hybrid DFT (HSE06) run on In3PAsSb (Cm), (010) surface plane, 8.7 Å slab finished: CBM depth below vacuum = 3.64 eV